Calculated properties

bare (110)-oriented molybdenum surface, surface Mo atom (bonded to H and 10 Mo, and to Si of the adsorbate; 0.1 Å above the adsorbate-free surface's top heavy atom; one of 2 alike) beside reacted SiH3(NEt2) (split into C4H11NSi (on Mo) and 2 × H (on Mo)), at a coverage of 0.89/nm² by PBEsol ΔSCF on r2SCAN+rVV10 geometries (remark: its lab check passed, but had no case like this; other products may be lower) → core-level Mo 3d5/2 binding energy (from the Fermi level, calibrated to one measured line) 227.64 eV, core-level Mo 3d5/2 binding-energy shift (relative to the substrate's own line) -0.25 eV